formula; case; functional; calculated minimum direct energy gap [eV]
half-Heusler NiHfSi; under 8 GPa; PBEsol; 1.035